Calculated properties

HSE06 run on GaN (wurtzite), Sc content 33.3% of cation sites, stress-free, one quasi-random Ga32Sc16N48 cell (remark: this method missed its lab check) finished: calculated E_gap (counting any defect levels) = 3.72 eV
r2SCAN run on Ti-doped monoclinic ZrO2 (P21/c) with 6.25% of cation sites substituted, clamped to the polar phase's (001) plane at -1% biaxial strain, in its own lowest orientation, one quasi-random Zr30Ti2O64 cell (remark: not checked against measurements) finished: calculated E_gap (counting any defect levels) = 3.52 eV
HSE06 on r2SCAN+rVV10 geometries run on ZrO2 (polar orthorhombic, No. 29) doped with Y and Ta on 12.5% and 12.5% of the cation sites respectively, stress-free, one quasi-random Zr24Y4Ta4O64 cell, lowest unconstrained path found for polarization reversal in 32 formula units finished: calculated E_gap (at the transition state) = 5.34 eV
PBEsol run on 6.25 cat.% Y-doped monoclinic (P21/c) ZrO2 with charge-compensating vacancies on 1.56% of the oxygen sites and the dopants filling consecutive cation planes perpendicular to the c axis of the polar phase, stress-free, Zr30Y2O63 cell (remark: not checked against measurements) finished: calculated E_gap (counting any defect levels) = 3.62 eV